Simulation summary

According to LDA, a neutral O vacancy (next to 2 Ge and 1 Si) in SiGeO4 (Cmmm) (24-atom cell, from the pure elements) (remark: doubtful: it includes the strain energy of another functional's geometry) has an E_form of 5.35 eV.
At the PBEsol level, the (001) face of diamond-cubic Ge (Fd3̄m) (H-terminated 5.8 Å slab) shows an E_surf with the bulk solid and H₂ molecules as reference states of 0.597 J/m².
According to PET-OMAD-S+D3(BJ) (machine-learned potential), a 2D slab of ZrHfS₂Se₂ (Cm) (1 ML) has a formation energy from the elements of -1.34 eV atom⁻¹.
At the PBEsol level, a 2D slab of Ge₄Te₃SSe₄ (remark: doubtful: it includes the strain energy of another functional's geometry) shows a mixing enthalpy ΔH_mix with respect to GeSSe and GeTeSe in the same 2D structure of 5.019 meV/atom.
According to LDA, GeCSi10 (Cm) (remark: doubtful: it includes the strain energy of another functional's geometry) has a GeSi₅–CSi₅ mixing energy (C2/m endmembers as reference) of -75.74 meV/atom.
According to PET-OMat-S (machine-learned potential), GeSi3C3Sn (Cm) has a formation energy from the elements of 0.25 eV atom⁻¹.
According to PET-OMat-S (machine-learned potential), Ti2HfCN2 (Imm2) has a volume per atom of 10.6 Å³ per atom.
At the WC level, A-La₂O₃ (remark: doubtful: it includes the strain energy of another functional's geometry) shows a formation energy from the elements of -3.57 eV atom⁻¹. As measured, La2O3 (P-3m1) has a formation enthalpy of -428.7 kcal/mol, or -3.718 eV/atom (hexagonal, 298.15 K).
At the PBEsol level, the (110) face of alpha-CsCl (14.4-Å-thick slab) shows a surface energy per unit area of 0.17 J/m².
According to PBE, the neutral point defect V_Si (6-fold site) in GeSi₂N₄ (Imma) (supercell size: 28 atoms) (remark: doubtful) has a total spin moment per cell of 0.262 Bohr magnetons and a highest spin magnetic moment among all atomic sites of 0.105 Bohr magnetons.
According to PBE, the (11-20) surface of Cu2GaAlO4 (P-3m1) (4.4 Å film) has an electron affinity χ of 3.89 eV.
At the HSE06 level, the (112̄0) face of ZnCdMg₂O₄ (P3m1) (8.4-Å-thick slab) shows a VBM depth below vacuum of 6.67 eV.